Computed values

HISS gives C_O + F near the interface of amorphous Al$_2$O$_3$ on amorphous InGaZnO$_4$ (depth in a-InGaZnO$_4$ = 6.3 Å, relative to interface 2) (remark: one site in one model; includes a wider rearrangement of the stack; an unsure charge correction; not checked against measurements) a binding energy (positive if bound) relative to a free F atom (charge +4 before and after) of 5.50 eV, a binding energy (positive if bound) relative to a free F atom (Fermi level at the VBM of amorphous InGaZnO4) of 5.50 eV, a binding energy (positive if bound) relative to a free F atom (Fermi level at mid-gap of amorphous InGaZnO4) of 5.50 eV and a binding energy (positive if bound) relative to a free F atom (Fermi level at the CBM of amorphous InGaZnO4) of 7.11 eV.